Simulation summary

Calculations on a slab model of the tetragonal ZrO$_2$ (110) surface (P42/nmc, free-standing, 4 cation layers) (indexed with a = 3.6 Å, b = 3.6 Å, c = 5.2 Å, no adsorbates, symmetry imposed) with PBEsol on r²SCAN+rVV10 geometries (remark: not checked against measurements) yield an E(parent bulk) − E(monoclinic P21/c bulk) of 78.7 meV per cation. With r²SCAN+rVV10, we obtain for the reaction AlMe3 → AlMe2* + Me* (dissociative adsorption) on bare monoclinic HfO2(-111) (in-plane supercell area of 1.31 nm²) (remark: so low a frequency is only rough) a lower limit of the transition-state imaginary vibrational frequency of 150 cm⁻¹. Calculations on the gas-phase dissociative ionization e⁻ + Mo(tBu)Cl5 → Mo(tBu)Cl4⁺ (as loosely held pieces) + Cl + 2 e⁻ with r²SCAN-D4//ωB97X-D3(BJ) (remark: not checked against measurements; the neutral has a lower form) yield a 0 K thermochemical limit for the reaction of 8.65 eV. Calculations on a free-standing HfO$_2$ slab (parent phase: polar orthorhombic Pca21, orientation: (001), cation layers: 6) (c polar, 52 Å² 1×2 cell, 2 × (OH⁻ on the P+ surface, H⁺ on the P− surface), 1 Be replacing Hf in the outermost cation layer at P+, 1 oxygen vacancy per cell) with r²SCAN+rVV10 (remark: not checked against measurements; includes a lasting rearrangement of the host; sensitive to the arrangement of H; the k-mesh can miss a band edge) yield an ionization energy at the positive polar face of 6.86 eV, an IP (P⁻ surface) of 5.56 eV, an electron affinity χ of the positively poled surface of 2.94 eV, an electron affinity (negative polarization face) of 1.64 eV and a calculated energy band gap (counting any surface states) of 3.92 eV. With transition-state theory on optB88-vdW//r²SCAN+rVV10 (no better than guessing on published processes), we obtain for the initial uptake of tetrakis(tert-butoxo)hafnium after the inhibitor butanal (100 Pa; a full layer wherever it stays) on bare Ru(0001) versus amorphous HfO2 with 6.7 OH per nm² (precursor at 10 Pa) (remark: r2SCAN+rVV10 missed its lab check on sticking probabilities; first steps on ideal surfaces, not a film's selectivity; one patch of a glass that a learned potential made; this approach missed its lab check on selectivity; uptake on HfO2 is rough; uptake on Ru(0001) may be too high) a lg of the substrate-to-substrate uptake rate ratio, Ru(0001) divided by HfO$_2$, T = 150 °C of -13.1, a lg of the substrate-to-substrate uptake rate ratio, Ru(0001) divided by HfO$_2$, T = 250 °C of -12.5 and a lg of the substrate-to-substrate uptake rate ratio, Ru(0001) divided by HfO$_2$, T = 350 °C of -12.0. Calculations on antipolar orthorhombic (Pbca) ZrO2 with Ga on 6.25% of the cation sites and Ta on 6.25% of the cation sites (stress-free, one quasi-random Zr28Ga2Ta2O64 cell) with HSE06 on r²SCAN+rVV10 geometries (remark: not checked against measurements) yield a calculated energy band gap (counting any defect levels) of 5.20 eV. Calculations on an H atom (of a hydroxyl; nearest O at 0.992 and 1.61 Å; its O has Ga at 1.97 Å (which has 6 O), In at 2.21 Å (5 O), In at 2.63 Å (5 O)) at interstitial H (charge -1; as a hydroxyl; nearest metals Ga at 2.4 Å, Ga at 2.4 Å, In at 2.5 Å, In at 2.6 Å and Ga at 3.0 Å) in amorphous In-Ga-O with In:Ga = 1:5 with HSE06 on r²SCAN geometries (remark: such values missed their lab check, which had only other elements; a learned potential made the glass; metals trap two of the electrons, and in HSE06 such forms are almost never as stable as charge +1) yield a nuclear quadrupole coupling constant C_Q of ²H of 0.205 MHz and a quadrupole asymmetry parameter η of 0.09. With RPBE//rev-vdW-DF2, we obtain for Rh(EtCp) adsorbed on Rh(211) (remark: the same calculation in rev-vdW-DF2 missed its lab check) an E$_{form}$ (ref. Rh(s), CH$_4$(g), H$_2$(g)) of 7.07 eV. With LAK on r²SCAN geometries, we obtain for a Zn atom (bonded to 5 O; 3.37 Å from the defect) at an O vacancy (charge 0; the missing O was bonded to 1 In and 3 Zn; nearest metals In at 1.7 Å, Zn at 1.8 Å, Zn at 1.9 Å, Zn at 2.3 Å and Zn at 3.4 Å) in amorphous In-Zn oxide (In:Zn = 1:3) (remark: such values missed their lab check; a learned potential made the glass) a zinc-67 quadrupolar coupling C_Q of -13.5 MHz. With harmonic transition-state theory on rev-vdW-DF2, we obtain for the reaction CCHCCHO* → CCHCCO* + H* on Ru(10-15) (remark: this method missed its lab check on barriers) a log10 k$_{fwd}$ (s⁻¹) at 200 °C of 3.6, a log10 k$_{fwd}$ (s⁻¹) at 300 °C of 5.2, a log10 k$_{fwd}$ (s⁻¹) at 400 °C of 6.4 and a log10(k$_{rev}$/s⁻¹) at 300 °C, per site at unit coverages of 4.8. With DFT (r2SCAN), we obtain for an In atom (bonded to 5 O; 3.96 Å from the defect) at an O vacancy (charge 0; the missing O was bonded to 2 In and 1 Ga; nearest metals Ga at 1.6 Å, In at 1.8 Å, In at 2.4 Å, Ga at 3.4 Å and In at 3.6 Å) in amorphous InGaZnO$_4$ with a low mass density of 4.75 g cm⁻³ (remark: such values missed their lab check, which had only other elements; a learned potential made the glass) a ¹¹⁵In C_Q of 230 MHz and a quadrupole asymmetry parameter η of 0.58. With PBE0-D3(BJ)/SMD//B3LYP-D4 with no outer waters and a literature proton hydration energy, we obtain for [CeO(H$_2$O)$_6$]2+ = [Ce(OH)$_3$(H$_2$O)$_4$]+ + H+ (aqueous) (remark: the same calculation in ωB97M-V/SMD missed its lab check; the method's mean absolute error on like measurements is 4.1 log units) a −log₁₀ K$_a$ (T = 25 °C) of 7.6. With HSE06-D3(BJ)//r²SCAN+rVV10, we obtain for the reaction N-H* + HfCp(NMe2)3 → N-Hf(C5H5)(NMe2)2* + HNMe2 (HfCp(NMe2)3 = (cyclopentadienyl)tris(dimethylamido)hafnium) at a full inhibitor layer of butyltrihydroxysilane (bound by Si(nBu)(OH)3 + NH2* → SiC4H11O3* + NH3; 3.4 per nm²), less one molecule per cell, on amorphous Si3N4 with 4.3 NH2 and 4.3 NH per nm² (1.16 nm² cell) (remark: not checked against measurements; an unconfirmed saddle; its edge-sharing tetrahedra may be unusually reactive; one patch of a glass that a learned potential made; the reference layer relaxed to a lower form; the slab has a lower form) a ΔE‡ relative to the separated reactants of 1.14 eV, an E$_{TS}$ − E$_{IS}$, with the adsorbed state as initial state (IS) of 2.30 eV and a change in transition-state energy due to the inhibitor (inhibited − uninhibited, most favorable site on each) of 1.73 eV. With ωB97M-V//ωB97X-D3(BJ), we obtain for the gas-phase reaction SiCl3(CH2CH2CH3) + cyclo[NHSiH2NHSiH2] → SiCl2(CH2CH2CH3)(NHSiH2NHSiH2Cl) (second reactant: a molecular model of a silazane ring of two Si; surface modeled: silicon nitride) (remark: not checked against measurements; a structure keeps a stray imaginary mode; part of the path wasn't followed, so the barrier may be higher) an enthalpy of activation at 298 K (singlet pathway, from separated reactants) of 26.6 kJ/mol. With r²SCAN + transition-state theory with a kT/h prefactor, we obtain for a Si dangling bond (backed by three Si, a centre of the Pb family) near the interface of SiO$_2$ on Si$_{0.75}$Ge$_{0.25}$(110) pseudomorphic to Si (0.9 Å into the Si0.75Ge0.25 from interface 1, total charge 0, reaction: Si• + H2 → Si-H + H) (remark: one path at one site in one model; the released atom ends up bonded, not free; the products have a lower arrangement; the same calculation in HSE06 missed its lab check) a log10 k$_r$ (s⁻¹, ZPE-corrected, T = 125 °C) of 6.6 and a log10 k$_r$ (s⁻¹, ZPE-corrected, T = 400 °C) of 9.4. With r²SCAN+rVV10, we obtain for a bilayer of α-In2Se3 (fourfold side up) on α-In2Se3 (fourfold side down) with its upper layer shifted 5/12 of the cell's long diagonal from AbBcA AcBbA stacking (at +4% biaxial strain, sites lettered from the bottom, anions in capitals, AbBcA BaCcB is at 1/3) (remark: not checked against measurements) a relative stacking energy (AbBcA BaCcB set to zero) of 15.03 meV per unit cell, an interlayer distance between facing atomic planes of 3.026 Å and an out-of-plane potential difference (top minus bottom, in vacuum) of 16.5 mV.